Compound	Symmetry	Functional	Result
Sc13In2	P-1, #2	r²SCAN	Bader partial charge averaged over Sc sites 0.43 e; Bader partial charge averaged over In sites -2.41 e
KMo3S3	P6_3/m, #176	r²SCAN	Bader partial charge averaged over K sites 0.85 e; Bader partial charge averaged over Mo sites 0.76 e; Bader partial charge averaged over S sites -1.04 e
Sr3Au9In2	Immm, #71	r²SCAN	Bader partial charge averaged over Sr sites 1.47 e; Bader partial charge averaged over Au sites -0.62 e; Bader partial charge averaged over In sites 0.60 e
CaPd2P2	P4/nmm, #129	r²SCAN	Bader partial charge averaged over Ca sites 1.45 e; Bader partial charge averaged over Pd sites -0.31 e; Bader partial charge averaged over P sites -0.42 e
NaBa4Mn2O9	P321, #150	r²SCAN+U	Bader partial charge averaged over Na sites 0.86 e; Bader partial charge averaged over Ba sites 1.57 e; Bader partial charge averaged over Mn sites 1.96 e; Bader partial charge averaged over O sites -1.23 e
Tl2Ca3Br8	C2/m, #12	r²SCAN+rVV10	Bader partial charge averaged over Tl sites 0.72 e; Bader partial charge averaged over Ca sites 1.56 e; Bader partial charge averaged over Br sites -0.77 e
Sr3Pt2Cu4	C2/m, #12	r²SCAN	Bader partial charge averaged over Sr sites 1.39 e; Bader partial charge averaged over Pt sites -1.33 e; Bader partial charge averaged over Cu sites -0.38 e
LaPdPtIn2	P4/nmm, #129	r²SCAN	Bader partial charge averaged over La sites 1.66 e; Bader partial charge averaged over Pd sites -0.83 e; Bader partial charge averaged over Pt sites -1.54 e; Bader partial charge averaged over In sites 0.35 e
Mg2Ag7Al2	Imm2, #44	r²SCAN	Bader partial charge averaged over Mg sites 1.58 e; Bader partial charge averaged over Ag sites -0.74 e; Bader partial charge averaged over Al sites 1.01 e
Tl3Mn2ZrSe6	C2/m	r²SCAN+rVV10	Bader partial charge averaged over Tl sites 0.55 e; Bader partial charge averaged over Mn sites 1.19 e; Bader partial charge averaged over Zr sites 2.05 e; Bader partial charge averaged over Se sites -1.01 e
NbFeCoIn	F-43m, #216	r²SCAN	Bader partial charge averaged over Nb sites 0.87 e; Bader partial charge averaged over Fe sites -0.38 e; Bader partial charge averaged over Co sites -0.49 e; Bader partial charge averaged over In sites 0.00 e
K3Np2VSe6	C2/m, #12	r²SCAN+rVV10	Bader partial charge averaged over K sites 0.79 e; Bader partial charge averaged over Np sites 1.84 e; Bader partial charge averaged over V sites 1.28 e; Bader partial charge averaged over Se sites -1.22 e
Cr(SeO3)F	P-1, #2	r²SCAN+U	Bader partial charge averaged over Cr sites 2.00 e; Bader partial charge averaged over Se sites 2.12 e; Bader partial charge averaged over O sites -1.13 e; Bader partial charge averaged over F sites -0.74 e
Ba4PdO	Cmcm, #63	r²SCAN	Bader partial charge averaged over Ba sites 0.78 e; Bader partial charge averaged over Pd sites -1.63 e; Bader partial charge averaged over O sites -1.49 e
Ba3Pt2Zn	Pnma, #62	r²SCAN	Bader partial charge averaged over Ba sites 1.13 e; Bader partial charge averaged over Pt sites -1.65 e; Bader partial charge averaged over Zn sites -0.08 e
NbCuGeSi	P4/nmm, #129	r²SCAN	Bader partial charge averaged over Nb sites 1.03 e; Bader partial charge averaged over Cu sites -0.22 e; Bader partial charge averaged over Ge sites -0.37 e; Bader partial charge averaged over Si sites -0.43 e